Simulation summary

With an optimally tuned hybrid with spin-orbit coupling, we obtain for ZrOTe (space group P4/nmm) a calculated Eg of 1.14 eV.